Computed values

1. GeSe2 in the amorphous state, reaction Ge-Se + H2S → Ge-SH + H-Se of one molecule with one Ge-Se bond, at one 2.39 Å bond picked as typical, with the attacked Ge bonded to 4 Se, and the leaving Se to 2 Ge at an angle of 80° to the bond: r2SCAN on r2SCAN+rVV10 geometries (remark: not checked against measurements; a learned potential made the glass) energy of the molecular precursor state relative to the gas-phase molecule plus the empty glass 0.71 eV
2. Ta2O5 in the amorphous state, reaction Ta-O + HBr → Ta-Br + H-O of one molecule with one Ta-O bond, at one 1.93 Å bond picked as typical, with the attacked Ta bonded to 5 O, and the leaving O to 2 Ta at an angle of 135° to the bond: rev-vdW-DF2 on r2SCAN+rVV10 geometries (remark: not checked against measurements; a learned potential made the glass; other bonds change too; the search is unsure in glasses with a metal; includes a lasting rearrangement of the glass) energy of the molecular precursor state relative to the gas-phase molecule plus the empty glass 2.78 eV
3. amorphous LaAlO3, reaction Al-O + H2 → Al-H + H-O of one molecule with one Al-O bond, at one 1.76 Å bond picked for a low transition state, with the attacked Al bonded to 4 O, and the leaving O to 1 Al and 3 La at angles of 84°, 123° and 131° to the bond: rev-vdW-DF2 on r2SCAN+rVV10 geometries (remark: not checked against measurements; a learned potential made the glass; other bonds change too; the search is unsure in glasses with a metal) energy of the molecular precursor state relative to the gas-phase molecule plus the empty glass 0.26 eV
4. Si2N2O in the amorphous state, reaction Si-O + CH3OH → Si-OCH3 + H-O of one molecule with one Si-O bond, at one 1.63 Å bond picked for a low transition state, with the attacked Si bonded to 3 O and 1 N, and the leaving O to 2 Si at an angle of 122° to the bond: rev-vdW-DF2 on r2SCAN+rVV10 geometries (remark: not checked against measurements; a learned potential made the glass) energy of the molecular precursor state relative to the gas-phase molecule plus the empty glass -0.51 eV
5. BPSG (Si28B6P4O75 model, Si:B:P = 14:3:2), reaction Si-O + CH3OH → Si-OCH3 + H-O of one molecule with one Si-O bond, at one 1.62 Å bond picked as typical, with the attacked Si bonded to 4 O, and the leaving O to 2 Si at an angle of 143° to the bond: r2SCAN on r2SCAN+rVV10 geometries (remark: not checked against measurements; the glass is a bond-switching model) energy of the molecular precursor state relative to the gas-phase molecule plus the empty glass 0.43 eV
6. amorphous GeSe, reaction Ge-Ge + NH3 → Ge-NH2 + H-Ge of one molecule with one Ge-Ge bond, at one 2.64 Å bond picked as typical, with the attacked Ge bonded to 2 Se and 1 Ge, and the leaving Ge to 2 Se and 2 Ge at angles of 109°, 111° and 131° to the bond: r2SCAN+rVV10 (remark: not checked against measurements; a learned potential made the glass; includes a lasting rearrangement of the glass) energy of the molecular precursor state relative to the gas-phase molecule plus the empty glass 0.37 eV
7. amorphous GeO2, reaction Ge-O + HCl → Ge-Cl + H-O of one molecule with one Ge-O bond, at one 1.75 Å bond picked for a low transition state, with the attacked Ge bonded to 4 O, and the leaving O to 2 Ge at an angle of 128° to the bond: PBE0-D3(BJ) on r2SCAN+rVV10 geometries (remark: not checked against measurements; a learned potential made the glass) energy of the molecular precursor state relative to the gas-phase molecule plus the empty glass -0.44 eV
8. a-SiCN:H with 21 at.% H (modeled as Si46N32C26H28), reaction Si-N + H2 → Si-H + H-N of one molecule with one Si-N bond, at one 1.84 Å bond picked for a low product, with the attacked Si bonded to 1 N and 3 C, and the leaving N to 3 Si at angles of 84° and 132° to the bond: PBE0-D3(BJ) on r2SCAN+rVV10 geometries (remark: not checked against measurements; the glass is a bond-switching model; this glass's gap and easiest reactions may be those of defects) energy of the molecular precursor state relative to the gas-phase molecule plus the empty glass -0.12 eV
9. Si30C10O55H30 model of organosilicate glass (SiCOH) with a methyl-to-silicon ratio of 1:3, reaction Si-CH3 + CH3OH → Si-OCH3 + CH4 of one molecule with one Si-CH3 bond, at one 1.83 Å bond picked for a low product, with the attacked Si bonded to 3 O and 1 C, and the leaving C to 3 H and 1 Si at angles of 110°, 111° and 112° to the bond: PBE0-D3(BJ) on r2SCAN+rVV10 geometries (remark: not checked against measurements; the glass is a bond-switching model) energy of the molecular precursor state relative to the gas-phase molecule plus the empty glass -0.41 eV
10. Hf2Si2O5N2 in the amorphous state, reaction Hf-O + H2 → Hf-H + H-O of one molecule with one Hf-O bond, at one 1.96 Å bond picked for a low transition state, with the attacked Hf bonded to 4 O and 2 N, and the leaving O to 1 Si and 1 Hf at an angle of 131° to the bond: rev-vdW-DF2 on r2SCAN+rVV10 geometries (remark: not checked against measurements; a learned potential made the glass; the search is unsure in glasses with a metal) energy of the molecular precursor state relative to the gas-phase molecule plus the empty glass 0.36 eV
11. GeS2 in the amorphous state, reaction Ge-S + H2 → Ge-H + H-S of one molecule with one Ge-S bond, at one 2.14 Å bond picked for a low product, with the attacked Ge bonded to 3 S, and the leaving S to 2 Ge at an angle of 104° to the bond: PBE0-D3(BJ) on r2SCAN+rVV10 geometries (remark: not checked against measurements; a learned potential made the glass) energy of the molecular precursor state relative to the gas-phase molecule plus the empty glass -0.13 eV
12. Al3O3N in the amorphous state, reaction Al-O + NH3 → Al-NH2 + H-O of one molecule with one Al-O bond, at one 1.78 Å bond picked for a low transition state and for a low product, with the attacked Al bonded to 4 O and 1 N, and the leaving O to 3 Al at angles of 131° and 134° to the bond: r2SCAN on r2SCAN+rVV10 geometries (remark: not checked against measurements; a learned potential made the glass; other bonds change too; the search is unsure in glasses with a metal) energy of the molecular precursor state relative to the gas-phase molecule plus the empty glass 0.70 eV
13. hydrogenated amorphous silicon carbide (SiC:H) with 42% H (modelled as Si40C44H60), reaction Si-C + CH3OH → Si-OCH3 + H-C of one molecule with one Si-C bond, at one 1.89 Å bond picked as typical, with the attacked Si bonded to 4 C, and the leaving C to 2 H and 2 Si at angles of 105°, 107° and 115° to the bond: r2SCAN+rVV10 (remark: not checked against measurements; the glass is a bond-switching model) energy of the molecular precursor state relative to the gas-phase molecule plus the empty glass 0.08 eV
14. WO3 in the amorphous state, reaction W-O + HCl → W-Cl + H-O of one molecule with one W-O bond, at one 1.93 Å bond picked as typical, with the attacked W bonded to 6 O, and the leaving O to 2 W at an angle of 109° to the bond: r2SCAN+rVV10 (remark: not checked against measurements; a learned potential made the glass; its cells are open ones, with large voids; the search is unsure in glasses with a metal) energy of the molecular precursor state relative to the gas-phase molecule plus the empty glass -0.46 eV
15. As2Se3 in the amorphous state, reaction As-As + HCl → As-Cl + H-As of one molecule with one As-As bond, at one 2.52 Å bond picked as typical, with the attacked As bonded to 2 Se and 1 As, and the leaving As to 2 Se and 1 As at angles of 93° and 106° to the bond: rev-vdW-DF2 on r2SCAN+rVV10 geometries (remark: not checked against measurements; a learned potential made the glass) energy of the molecular precursor state relative to the gas-phase molecule plus the empty glass -0.33 eV
16. Nb2O5 in the amorphous state, reaction Nb-O + CH3OH → Nb-OCH3 + H-O of one molecule with one Nb-O bond, at one 2.05 Å bond picked as typical, with the attacked Nb bonded to 7 O, and the leaving O to 2 Nb at an angle of 110° to the bond: PBE0-D3(BJ) on r2SCAN+rVV10 geometries (remark: not checked against measurements; a learned potential made the glass; other bonds change too; the search is unsure in glasses with a metal) energy of the molecular precursor state relative to the gas-phase molecule plus the empty glass -0.26 eV